First-principles data

| formula | space group | case | theory | remark | result |
|---|---|---|---|---|---|
| HZO | Pc, monoclinic | Ta substituting for Hf complexed with N substituting for O, polar orthorhombic phase, Hf and Zr in alternate (001) planes, charge -1, spin 1/2, on the O site with 2 Hf and 2 Zr at a mean 2.19 Å, about C1 symmetry, nucleus: Zr with 6 O at 2.07 to 2.28 Å and 1 N at 2.09 Å, 3.42 Å from the atom with the most spin | r2SCAN on HSE06 geometries | hardly checked against measurements for such a metal; the isotropic part lacks core polarization; in a test radical the isotropic part was over 25% off the all-electron value | axial ⁹¹Zr hyperfine coupling b (A∥ = a + 2b) 0.56 MHz |
| bare Ir(111) | - | ordered monolayer of the carboxylic acid C12H24O2 (R-COOH → RCOO* + ½ H2, R = undecyl), 5.24 molecules per nm², 1 per cell | BEEF-vdW on rev-vdW-DF2 geometries | not checked against measurements | work function of the uncoated surface 5.72 eV |
| amorphous InGaZnO4 with 6.9 OH per nm² | - | band of the Ti-O stretch of O bonded to Ga and Ti (one mode per cell) at the reacting site after the step O-H* + TiCl4 → O-TiCl3* + HCl, 1.2 nm² cell | PBEsol | not checked against measurements; one small patch, and a learned potential made the glass; the product may have lower forms; rough, from few k-points | infrared intensity (per cell, summed over both in-plane directions) 280 km/mol |
| Ru | P63/mmc | Si-C pair (Si on Ru's site and interstitial C), 96-site supercell, 2.05 Å apart, sharing no host neighbours, C beside 5 Ru | RPBE on rescaled r2SCAN geometries | not checked against measurements; the interaction reaches far, so further shells and periodic images may matter | binding energy (positive if they attract) -0.190 eV |
| 4H-silicon carbide | P63mc, hexagonal | S substituting for C complexed with B substituting for Si, 4H polytype, charge 0, spin 1/2, on the hexagonal site of C and the hexagonal site of Si, about Cs symmetry, nucleus: Si with 4 C at 1.88 to 1.89 Å, 3.1 Å from the atom with the most spin, mean of 2 alike | HSE06 | the cell is far too small for this state; sensitive to the k-mesh | net spin on the atom (in its Voronoi cell) 0.017 electrons; net s spin on the atom (in its PAW sphere) 0.003 electrons; net p spin on the atom (in its PAW sphere) 0.004 electrons; net d spin on the atom (in its PAW sphere) 0.002 electrons |
| zinc-blende gallium arsenide | F-43m, cubic | interstitial H atom complexed with N substituting for As, charge 0, C3v symmetry, local vibrational mode: the 2nd highest of 4, a bend or wag of H across its bond to N, 2-fold degenerate | r2SCAN | - | isotope shift of the harmonic wavenumber (D in place of the defect's H) -261.0 cm-1; harmonic H/D wavenumber ratio (D in place of the defect's H) 1.370; isotope shift of the harmonic wavenumber (¹⁵N in place of ¹⁴N at the defect's N) -1.5 cm-1 |
| a-InGaO (In:Ga = 1:5) | - | O atom (bonded to 3 Ga at 1.83 to 1.90 Å), quenched sample no. 4, free of defects | r2SCAN | such values missed their lab check; a learned potential made the glass | quadrupole coupling C_Q of ¹⁷O 5.90 MHz; field-gradient asymmetry η 0.35 |
| sapphire (alumina) | - | vacant Al site complexed with Hf substituting for Al, charge -3, spin 1/2, about C1 symmetry, nucleus: Al with 6 O at 1.81 to 2.03 Å, 3.57 Å from the atom with the most spin | DD-PBE0 on HSE06 geometries | the isotropic part lacks core polarization | isotropic ²⁷Al hyperfine coupling a 23.9 MHz; axial ²⁷Al hyperfine coupling b (A∥ = a + 2b) 1.09 MHz |
| α-cristobalite SiO2(101) with 4.9 single silanols per nm² | - | band of the antisymmetric N-C stretch of CH2 bonded to C and N (mixed with the skeletal bend at CH2 bonded to two C; one mode per cell) at the reacting site after the step O-H* + SiMe3(NC4H8) → O-SiMe2(NC4H8)* + CH4, 1.6 nm² cell | PBEsol | not checked against measurements; the product may have lower forms | infrared intensity (per cell, field normal to the surface) 47 km/mol |
| fluorinated wurtzite ZnO(0001), with 5.6 bridging F per nm² | - | C atom (in C2H3O2; bonded to 2 O and C) of reacted acetic acid (split into C2H3O2 (on Zn) and H (on F)), coverage 0.92 per nm² | r2SCAN+rVV10 | the slab has an unscreened polarization field; other products may be lower | shortest bond length C-O 1.26 Å; longest bond length C-O 1.29 Å; bond length C-C 1.49 Å; height above the adsorbate-free surface's top heavy atom 1.1 Å |
| the gas-phase reaction Ru(C2H5)Cp(CO)2 + C6H5OH → Ru(OC6H5)Cp(CO)2 + C2H6 | - | second reactant: a molecular model of a phenolic hydroxyl; surface modeled: an oxidised carbon mask, or a resist | PW6B95-D3(BJ)//ωB97X-D3(BJ) | not checked against measurements | transition-state enthalpy at 298 K (relative to the separated reactants, singlet path, step 2 of 2) 82.0 kJ/mol |
| bixbyite In2O3 | Ia-3 | Hf on In's site next to N on O's site, charge 0, on the In site with 6 O at 2.13 to 2.23 Å | r2SCAN | - | Bader charge of In (one atom 5.1 Å from the defect's centre) 1.94 e |
| amorphous In-Zn oxide (In:Zn = 2:1) | - | Zn atom (bonded to 4 O; 2.42 Å from the defect) at interstitial H (charge +1; as a hydroxyl; nearest metals Zn at 2.4 Å, In at 2.6 Å, Zn at 2.8 Å, In at 2.9 Å and In at 2.9 Å) | LAK on r2SCAN geometries | such values missed their lab check; a learned potential made the glass | quadrupole coupling C_Q of ⁶⁷Zn 22.0 MHz |
| the aqueous cleavage of the Si-O bond of Si(OSiH3)2(OH)-OH (a cluster model of SiO2) by H2PO4⁻ | - | 3 further explicit waters, etchant at 1 mol/L, associative path | B3LYP-D4/C-PCM | this method missed its lab check | Gibbs energy rise at 25 °C (between the two points that set ωB97M-V's barrier) 56.0 kJ/mol |
| a-Al2O3/a-In3GaZn2O8 stack | - | In atom (bonded to 1 H at 2.05 Å and 5 O at 2.09 to 2.30 Å; bonded to the added H; 1.1 Å into the amorphous In3GaZn2O8 from the interface) at an O vacancy with added H (charge +1; 0.8 Å into the amorphous In3GaZn2O8 from the interface) in a stack | r2SCAN ΔSCF on HSE06 geometries | atoms' shifts narrowly missed their lab check; one small model of the interface | core-level In 3d binding-energy shift (relative to the same atom without the defect) 0.49 eV |
| the aqueous cleavage of the In-As bond of In(OH)2(H2O)-AsH2 (a cluster model of InAs) by HBr | - | 3 further explicit waters, etchant at 1 mol/L, its parts already together, a path on which the metal first binds the new group | ωB97M-V/C-PCM//B3LYP-D4 | this method missed its lab check; in ωB97M-V/SMD it lies below a neighboring minimum, so is no barrier from that side; includes the metal's uptake of water; the metal may hold too few waters | Gibbs energy of the third transition state relative to the separated reactants (In-As breaks, 25 °C) -36.5 kJ/mol |
| β-phase Si3N4 (10-10) surface functionalized with NH2 at 4.5 groups/nm² and NH at 4.5 groups/nm² | - | etch step (*N)3Si(NH2) + HCl(g) → (*N)2SiCl(NH2) + *NH (HCl breaking the Si-N back bond), in-plane cell area of 1.32 nm² | r2SCAN+rVV10 | the saddle covers only a later part of the step | computed gap of the thin slab with its surface states (at the transition state) 3.84 eV |
| 2H-MoS2 | P63/mmc | O on S's site next to Ti on Mo's site, 2H polytype, at the measured lattice, charge -2, Cs symmetry | RPBE | - | bond length O-Ti (at the defect) 2.041 Å |
| hafnium silicate | I41/amd, tetragonal | antisite Si on the Hf sublattice complexed with F substituting for O, lowest-energy configuration for each charge state | HSE06 | the supercell may bias an open shell's anisotropy; it may have changed its form; not checked against measurements | transition level above the valence band top at -2% biaxial strain in the (001) plane (+1/0) 5.104 eV |
| the gas-phase ligand exchange SiH2I2 + SiCl(CH3)3 → SiHClI2 + SiH(CH3)3 | - | - | transition-state theory with Eckart tunneling on PW6B95-D3(BJ)//ωB97X-D3(BJ) | not checked against measurements | log10 of the rate constant in cm³ molecule⁻¹ s⁻¹ (100 °C, high-pressure limit) -37.9; log10 of the rate constant in cm³ molecule⁻¹ s⁻¹ (200 °C, high-pressure limit) -33.1; log10 of the rate constant in cm³ molecule⁻¹ s⁻¹ (300 °C, high-pressure limit) -30.0; log10 of the rate constant in cm³ molecule⁻¹ s⁻¹ (400 °C, high-pressure limit) -27.8 |
| monoclinic zirconia | - | Ga substituting for Zr | HSE06 | - | distance from the Ga atom to its nearest neighbour, O (charge -3) 2.08 Å; displacement of the Ga atom from the lattice site (charge -3) 0.17 Å |
| amorphous ZnSnO3 | - | reaction Sn-O + H2O → Sn-OH + H-O of one molecule with one Sn-O bond, at one 2.03 Å bond picked as typical, with the attacked Sn bonded to 6 O, and the leaving O to 1 Zn and 2 Sn at angles of 106° and 128° to the bond | PBE0-D3(BJ) on r2SCAN+rVV10 geometries | a learned potential made the glass | computed gap of the cell at Γ (before the molecule comes) 3.16 eV |
| CF2 adsorbed on bare RuO2(110) | - | coverage 0.85 per nm², intact | r2SCAN+rVV10 | the slab's magnetism is unchecked; the slab's magnetism is probably much exaggerated | net Bader charge on the adsorbate 0.40 e; work function change on adsorption 0.20 eV; magnitude of the adsorbate's Hirshfeld spin moment 0.03 μB |
| vapor-phase ligand metathesis of Ga(CH3)3 with SiF4 giving Ga(CH3)2F and SiF3CH3 | - | - | transition-state theory with Eckart tunneling on PBE0-D3(BJ)//ωB97X-D3(BJ) | not checked against measurements | log10 of the rate constant in cm³ molecule⁻¹ s⁻¹ (100 °C, high-pressure limit) -24.8; log10 of the rate constant in cm³ molecule⁻¹ s⁻¹ (200 °C, high-pressure limit) -22.6; log10 of the rate constant in cm³ molecule⁻¹ s⁻¹ (300 °C, high-pressure limit) -21.2; log10 of the rate constant in cm³ molecule⁻¹ s⁻¹ (400 °C, high-pressure limit) -20.1 |